* aqueous [Fe(H3SiO4)(H2O)5]²⁺, octahedral, sextet, ligand bound by 1 O, protonated at O ×3; ligand, in any protonation state: silicate: ωB97M-V/SMD//B3LYP-D4 with no outer waters Wiberg bond index (WBI) for Fe–O(ligand) 0.60, Fe–O_w Wiberg bond index (min) 0.20, WBI_max(Fe–OH₂) 0.23